Q: What does rev-vdW-DF2//r2SCAN+rVV10 give for the reaction O(surface) + 2 HF(g) → 2 F(surface) + H2O(g) on hexagonal La₂O₃(0001) surface, bare to begin with, after 1.7 O per nm² were each replaced by 2 F (A = 1.20 nm² per surface cell) (remark: not checked against measurements)?
A: The average reaction energy from zero to this coverage is -2.39 eV and the average ΔE of reaction over the coverage range from 0.8 per nm² to the present coverage is -2.59 eV.

Q: What does binary-encounter-Bethe (BEB) theory on Hartree-Fock orbitals with an ωB97M-V threshold give for gaseous GaCl2(OiPr) (name: dichloro(isopropoxo)gallium) (remark: this method missed its lab check)?
A: The peak value of the total electron ionisation cross-section Q_ion is 17.4 Å².

Task: estimate the ωB97M-V/SMD//B3LYP-D4 result for the solvated intermediate in oxidation of the Zn-Se bond of cluster Zn(OH)(H₂O)₂-SeH (ZnSe model) by H₂O₂ in aqueous solution (3 further explicit waters, etchant at 1 mol/L, multistep oxidation; at this point: with the bond whole and a new group other than water on the metal).
Answer: Wiberg bond order between the central Zn and the leaving Se 0.39, central Zn atomic charge (IAO) 1.46 e and partial charge on the leaving selenium from intrinsic atomic orbital analysis -0.80 e

Task: estimate the r2SCAN+rVV10//rev-vdW-DF2 result for CH₂CCH₂ adsorbed on Si-terminated IrSi(011) (axes b < a < c) with 15.3 Si per nm² adsorbed beforehand (lateral cell area: 1.57 nm²) (remark: the same calculation in rev-vdW-DF2 missed its lab check on clean surfaces; the surface itself rearranges; the layer is metastable).
Answer: ΔE_ads (negative for stable adsorption) -2.97 eV and coverage-induced change in adsorption energy from the clean surface (positive if weaker) -0.64 eV

Task: estimate the rev-vdW-DF2 result for CC(O)O on Ir(100).
Answer: q_ads (Bader) -0.87 e, change in work function due to adsorption of one adsorbate per 1.19 nm² 0.68 eV and highest-frequency harmonic mode of the adsorbate 1722 cm^-1

Q: What does RPBE on r2SCAN geometries give for Sb on Al's site in OsAl (Pm-3m) (rich limits set by the pure elements or spontaneous vacancies, ignoring other compounds) (remark: not checked against measurements)?
A: The defect formation energy of dissolved Sb, Os-rich chemical potentials, bulk Sb reference is 1.18 eV and the defect formation energy of dissolved Sb, Al-rich chemical potentials, bulk Sb reference is 1.90 eV.

Task: estimate the HSE06 (partly with r2SCAN force constants) + T-matrix and Boltzmann transport result for the point defect As_O in indium gallium zinc oxide (ZnInGaO₄) (R3m, #160) (direction-averaged, ordered crystal model, O site in a 1 Ga/3 Zn coordination shell, defect charge q = -1, N_def = 1×10^20 cm^-3, phonon-electron scattering omitted) (remark: the same calculation in r2SCAN missed its lab check on dopants that give free carriers; the defect's scattering is probably a little low; the change in the bonds probably reaches beyond the atoms calculated; the real, disordered material conducts heat much less well).
Answer: lattice thermal conductivity κ_L at 300 K including only the force-constant perturbation of the defect 18.7 W/mK

Task: estimate the hybrid DFT (HSE06) result for Sb_Sn–Ga_Sn in rutile tin dioxide (charge +1, spin 1/2, about Cs symmetry, nucleus: O with 1 Ga at 2.16 Å and 2 Sn at 2.18 to 2.21 Å, with the most spin).
Answer: smallest-magnitude principal value of the ¹⁷O hyperfine tensor 78.2 MHz, ¹⁷O A-tensor eigenvalue of intermediate magnitude 79.0 MHz, largest-magnitude principal value of the ¹⁷O hyperfine tensor -316 MHz and core contribution to the ¹⁷O Fermi contact term 114 MHz